DFT results

When 2H-WSe2:S (P63/mmc, [S] = 3.2×10²⁰ cm⁻³, 1% of Se sites) (layered bulk, neutral dopants in a periodic supercell, undoped r2SCAN+rVV10 lattice parameters, without SOC) is calculated with TASK on r2SCAN+rVV10 geometries (remark: not checked against measurements), the conduction electron group velocity as a fraction of the undoped band's at the filling level for one electron per dopant atom, corrected for folding by the dopant superlattice is 1, the unfolded CB spectral weight at EF assuming 1 e⁻ per dopant is 99 %, the S contribution to the conduction band at the energy reached by filling it with one electron per dopant is 0.3 % and the percentage contribution of the replaced atom to the undoped conduction band, at the level it would fill to if each dopant gave one electron is 0.4 %.
We ran TASK on r2SCAN geometries on BAs (F-43m) with Mg replacing 1.56% of the B atoms (5.7×10²⁰ cm⁻³) (periodic dopants in charge state q = 0, undoped lattice parameters from r2SCAN, w/o SOC) (remark: not checked against measurements; the mass is rough, as the band is strongly mixed) and found that its ratio of doped to pristine band group velocity at the Fermi level, with supercell folding corrected for is 0.82.
We ran r2SCAN on Pmc2₁ MgZnO2 with an Hf-for-Mg substitution level of 3.12% (6.6×10²⁰ cm⁻³) (ordered alloy, periodically repeated neutral dopants, lattice constants fixed at the undoped r2SCAN values, no SOC) (remark: not checked against measurements) and found that its ratio of doped to pristine band group velocity at the Fermi level, with supercell folding corrected for is 1, its spectral weight retained by the unfolded band at EF is 96 %, its hafnium admixture in the band at the Fermi energy is 1.0 % and its contribution of the replaced host atom to the band at the Fermi surface before doping is 0.3 %.
We ran r2SCAN on r2SCAN+rVV10 geometries on 2H-MoTe2:C (P63/mmc, [C] = 5.4×10²⁰ cm⁻³, 2.08% of Te sites) (layered bulk, neutral dopants in a periodic supercell, undoped r2SCAN+rVV10 lattice parameters, without SOC) (remark: not checked against measurements) and found that its band velocity relative to the undoped band's, corrected for the dopant array's band folding, valence band, at the level one hole per dopant would reach is 0.29, its unfolded valence-band spectral weight retained at the filling level for one hole per dopant atom is 56 %, its atom-projected C fraction of the valence band at EF for a hole density equal to the dopant density is 1.1 % and its replaced-atom fraction of the undoped host valence band at the level that one hole per dopant would reach is 0.6 %.
We ran LAK on r2SCAN geometries on Pmc2₁ MgZnO2 with an Si-for-Mg substitution level of 3.12% (6.6×10²⁰ cm⁻³) (ordered alloy, periodically repeated neutral dopants, lattice constants fixed at the undoped r2SCAN values, no SOC) (remark: not checked against measurements) and found that its ratio of doped to pristine band group velocity at the Fermi level, with supercell folding corrected for is 1, its spectral weight retained by the unfolded band at EF is 94 %, its silicon admixture in the band at the Fermi energy is 0.5 % and its contribution of the replaced host atom to the band at the Fermi surface before doping is 0.3 %.
When InAlP2 (P-4m2) with Mg on 6.25% of the Al sites (6.8×10²⁰ cm⁻³) (ordered alloy, periodic array of neutral dopants, at the undoped r2SCAN lattice, no spin-orbit coupling) is calculated with HSE06 on r2SCAN geometries (remark: not checked against measurements), the ratio of doped to pristine band group velocity at the Fermi level, with supercell folding corrected for is 1, the spectral weight retained by the unfolded band at EF is 94 %, the magnesium admixture in the band at the Fermi energy is 0.4 % and the contribution of the replaced host atom to the band at the Fermi surface before doping is 0.4 %.
We ran TASK on r2SCAN geometries on InGaZnO4 (R3m) with Ti on 4% of the Zn sites (4.9×10²⁰ cm⁻³) (crystal with Ga and Zn in separate layers, periodic array of neutral dopants, at the undoped r2SCAN lattice, no spin-orbit coupling) (remark: not checked against measurements) and found that its ratio of doped to pristine band group velocity at the Fermi level, with supercell folding corrected for is 0.98, its spectral weight retained by the unfolded band at EF is 95 %, its titanium admixture in the band at the Fermi energy is 1.0 % and its contribution of the replaced host atom to the band at the Fermi surface before doping is 0.3 %.
When InN:C (P6_3mc, N_C = 8.9×10²⁰ cm⁻³, substitutional on 2.78% of the In sublattice) (neutral dopant array, unrelaxed cell (undoped r2SCAN lattice), site symmetry m, SOC off) is calculated with LAK on r2SCAN geometries (remark: not checked against measurements), the ratio of doped to pristine band group velocity at the Fermi level, with supercell folding corrected for is 0.87, the spectral weight retained by the unfolded band at EF is 77 %, the carbon admixture in the band at the Fermi energy is 2.4 % and the contribution of the replaced host atom to the band at the Fermi surface before doping is 1.1 %.
When anatase TiO2 (I41/amd) containing 1.8×10²¹ cm⁻³ substitutional Zr on Ti sites (6.25% site fraction) (periodic dopants in charge state q = 0, undoped lattice parameters from r2SCAN, w/o SOC) is calculated with HSE06 on r2SCAN geometries (remark: not checked against measurements), the conduction electron group velocity as a fraction of the undoped band's at the filling level for one electron per dopant atom, corrected for folding by the dopant superlattice is 1.02, the unfolded CB spectral weight at EF assuming 1 e⁻ per dopant is 94 %, the Zr contribution to the conduction band at the energy reached by filling it with one electron per dopant is 0.7 % and the percentage contribution of the replaced atom to the undoped conduction band, at the level it would fill to if each dopant gave one electron is 6.0 %.
We ran HSE06 on r2SCAN geometries on wurtzite CdS, space group P6₃mc (No. 186), doped with Ga at 2.78% of the Cd sites (5.5×10^20 cm^-3) (periodic dopant array, charge state q = 0, cell fixed to the undoped r2SCAN+rVV10 lattice, no SOC) (remark: not checked against measurements) and found that its ratio of doped to pristine band group velocity at the Fermi level, with supercell folding corrected for is 1.01, its spectral weight retained by the unfolded band at EF is 92 %, its gallium admixture in the band at the Fermi energy is 5.3 % and its contribution of the replaced host atom to the band at the Fermi surface before doping is 1.3 %.
We ran HSE06 on r2SCAN geometries on heavily arsenic-doped ZnO (P63mc, 6.25% of the zinc replaced, 2.6×10²¹ dopant atoms/cm³) (neutral dopant array, unrelaxed cell (undoped r2SCAN lattice), site symmetry m, SOC off) (remark: not checked against measurements; the mass is rough, as the band is strongly mixed) and found that its ratio of doped to pristine band group velocity at the Fermi level, with supercell folding corrected for is 0.88.
We ran TASK on r2SCAN geometries on cubic ZnS (F-43m) with Cl on 1.56% of the S sites (4.0×10²⁰ cm⁻³) (periodic array of neutral dopants, at the undoped r2SCAN lattice, no spin-orbit coupling) (remark: not checked against measurements) and found that its ratio of doped to pristine band group velocity at the Fermi level, with supercell folding corrected for is 0.98, its spectral weight retained by the unfolded band at EF is 92 %, its chlorine admixture in the band at the Fermi energy is 1.9 % and its contribution of the replaced host atom to the band at the Fermi surface before doping is 0.9 %.
We ran LAK on r2SCAN geometries on ZnSe (F-43m) with 6.25% of the Zn atoms replaced by Li (1.4×10²¹ cm⁻³) (periodic dopants in charge state q = 0, undoped lattice parameters from r2SCAN, w/o SOC) (remark: not checked against measurements) and found that its ratio of doped to pristine band group velocity at the Fermi level, with supercell folding corrected for is 0.94, its spectral weight retained by the unfolded band at EF is 93 %, its lithium admixture in the band at the Fermi energy is 0.9 % and its contribution of the replaced host atom to the band at the Fermi surface before doping is 1.5 %.
We ran HSE06 on r2SCAN geometries on α-Ga2O3 (R-3c) with Cl on 2.08% of the O sites (1.3×10²¹ cm⁻³) (periodic array of neutral dopants, at the undoped r2SCAN lattice, no spin-orbit coupling) (remark: not checked against measurements) and found that its ratio of doped to pristine band group velocity at the Fermi level, with supercell folding corrected for is 1.02, its spectral weight retained by the unfolded band at EF is 98 %, its chlorine admixture in the band at the Fermi energy is 1.0 % and its contribution of the replaced host atom to the band at the Fermi surface before doping is 1.0 %.
We ran LAK on r2SCAN+rVV10 geometries on 2H-MoS2:Ta (P63/mmc, [Ta] = 5.8×10²⁰ cm⁻³, 3.12% of Mo sites) (layered bulk, neutral dopants in a periodic supercell, undoped r2SCAN+rVV10 lattice parameters, without SOC) (remark: not checked against measurements) and found that its ratio of doped to pristine band group velocity at the Fermi level, with supercell folding corrected for is 0.98, its spectral weight retained by the unfolded band at EF is 84 %, its tantalum admixture in the band at the Fermi energy is 4.1 % and its contribution of the replaced host atom to the band at the Fermi surface before doping is 2.1 %.
When 2H-MoTe2:Ge (P63/mmc, [Ge] = 5.4×10²⁰ cm⁻³, 2.08% of Te sites) (layered bulk, neutral dopants in a periodic supercell, undoped r2SCAN+rVV10 lattice parameters, without SOC) is calculated with LAK on r2SCAN+rVV10 geometries (remark: not checked against measurements), the band velocity relative to the undoped band's, corrected for the dopant array's band folding, valence band, at the level one hole per dopant would reach is 0.66, the unfolded valence-band spectral weight retained at the filling level for one hole per dopant atom is 65 %, the atom-projected Ge fraction of the valence band at EF for a hole density equal to the dopant density is 0.7 % and the replaced-atom fraction of the undoped host valence band at the level that one hole per dopant would reach is 0.6 %.
When MgZnO2:Ce (space group Pmc2₁) with Ce substituting 12.5% of Mg, [Ce_Mg] = 2.6×10²¹ cm⁻³ (ordered alloy, periodically repeated neutral dopants, lattice constants fixed at the undoped r2SCAN values, no SOC) is calculated with TASK on r2SCAN geometries (remark: not checked against measurements; the mass is rough, as the band is strongly mixed), the ratio of doped to pristine band group velocity at the Fermi level, with supercell folding corrected for is 0.80.
We ran LAK on r2SCAN geometries on Be-doped GaAlAs2 (P-4m2, 1.4×10²¹ cm⁻³, 12.5% of Ga sites substituted) (ordered alloy, periodically repeated neutral dopants, lattice constants fixed at the undoped r2SCAN values, no SOC) (remark: not checked against measurements) and found that its ratio of doped to pristine band group velocity at the Fermi level, with supercell folding corrected for is 0.99, its spectral weight retained by the unfolded band at EF is 97 %, its beryllium admixture in the band at the Fermi energy is 1.9 % and its contribution of the replaced host atom to the band at the Fermi surface before doping is 2.0 %.
When cubic SrTiO3 (Pm-3m) with Hf on 12.5% of the Ti sites (2.1×10²¹ cm⁻³) (periodic array of neutral dopants, at the undoped r2SCAN lattice, no spin-orbit coupling) is calculated with HSE06 on r2SCAN geometries (remark: not checked against measurements; forms that distort the whole host were lower), the conduction electron group velocity as a fraction of the undoped band's at the filling level for one electron per dopant atom, corrected for folding by the dopant superlattice is 0.99, the unfolded CB spectral weight at EF assuming 1 e⁻ per dopant is 94 %, the Hf contribution to the conduction band at the energy reached by filling it with one electron per dopant is 3.9 % and the percentage contribution of the replaced atom to the undoped conduction band, at the level it would fill to if each dopant gave one electron is 12 %.
We ran HSE06 on r2SCAN geometries on SnO2 (P42/mnm) with I on 2.08% of the O sites (1.1×10²¹ cm⁻³) (periodic array of neutral dopants, at the undoped r2SCAN lattice, site symmetry m, no spin-orbit coupling) (remark: not checked against measurements; another form is close in energy, and other methods may prefer it) and found that its ratio of doped to pristine band group velocity at the Fermi level, with supercell folding corrected for is 1.02, its spectral weight retained by the unfolded band at EF is 91 %, its iodine admixture in the band at the Fermi energy is 2.5 % and its contribution of the replaced host atom to the band at the Fermi surface before doping is 0.9 %.
When BAs (F-43m) with 6.25% of the B atoms replaced by Sn (2.3×10²¹ cm⁻³) (periodic dopants in charge state q = 0, undoped lattice parameters from r2SCAN, w/o SOC) is calculated with LAK on r2SCAN geometries (remark: not checked against measurements), the ratio of doped to pristine band group velocity at the Fermi level, with supercell folding corrected for is 0.98, the spectral weight retained by the unfolded band at EF is 84 %, the tin admixture in the band at the Fermi energy is 10 % and the contribution of the replaced host atom to the band at the Fermi surface before doping is 2.7 %.
We ran TASK on r2SCAN geometries on InAlP2 (P-4m2) with Be on 3.12% of the In sites (3.4×10²⁰ cm⁻³) (ordered alloy, periodic array of neutral dopants, at the undoped r2SCAN lattice, no spin-orbit coupling) (remark: not checked against measurements) and found that its ratio of doped to pristine band group velocity at the Fermi level, with supercell folding corrected for is 0.99, its spectral weight retained by the unfolded band at EF is 97 %, its beryllium admixture in the band at the Fermi energy is 0.4 % and its contribution of the replaced host atom to the band at the Fermi surface before doping is 0.5 %.